compound; symmetry; case; method; remark; result
diamond cubic Si; Fd-3m; B on Si's site next to interstitial Cr, charge +1, spin 2, about Cs symmetry, nucleus: Si with 4 Si at 2.35 to 2.36 Å, 4.81 Å from the atom with the most spin, mean of 3 alike; PBEsol on HSE06 geometries; -; net spin on the atom (in its Voronoi cell) 0.028 electrons
4H-CSi; P6₃mc, #186; complex of As on the Si site and the Si vacancy, 4H polytype, charge -2, spin 1/2, on the quasi-cubic site of Si and the quasi-cubic site of Si, about C1 symmetry, nucleus: Si with 4 C at 1.83 to 1.91 Å, 1.83 Å from the atom with the most spin; HSE06; -; "net spin on the atom (in its Voronoi cell) 0.006 electrons; net s spin on the atom (in its PAW sphere) -0.004 electrons; net p spin on the atom (in its PAW sphere) -0.008 electrons; net d spin on the atom (in its PAW sphere) 0.010 electrons"
beta-Si3N4; P63/m; C on N's site next to a vacancy of N, charge +1, spin 1/2, on the N site with 3 Si at a mean 1.74 Å and the N site with 3 Si at a mean 1.74 Å, about C1 symmetry, nucleus: Si with 2 N at 1.74 Å and 1 C at 1.85 Å, 1.85 Å from the atom with the most spin; r2SCAN on HSE06 geometries; this charge is never the stable one; net spin on the atom (in its Voronoi cell) 0.001 electrons
monoclinic HfO₂; -; Ru on the Hf site, charge +2, spin 1, about C1 symmetry, nucleus: Hf with 7 O at 2.03 to 2.23 Å, 3.43 Å from the atom with the most spin; DD-PBE0 on HSE06 geometries; -; net spin on the atom (in its Voronoi cell) 0.002 electrons